Simulation summary

[DFT-r2SCAN] Ag3Zn3Al2 in C2/m: mean Ag Bader volume = 19.7 Å3, mean Zn Bader volume = 15.1 Å3, mean Al Bader volume = 11.6 Å3